r2SCAN run on V2RhPtH in P4/mmm, No. 123 finished: number of electrons in occupied 3d states per V atom = 3.9, vanadium 3d band centre (filled states only, Fermi level at zero) = -1.99 eV, number of electrons in occupied 4d states per Rh atom = 8.3, rhodium 4d band centre (filled states only, Fermi level at zero) = -3.29 eV, number of electrons in occupied 5d states per Pt atom = 8.8, platinum 5d band centre (filled states only, Fermi level at zero) = -4.20 eV
r2SCAN+rVV10 run on NaSbI4 in C2/m, No. 12 finished: calculated min. direct gap = 1.81 eV, calculated band-gap energy (incl. SOC) = 1.36 eV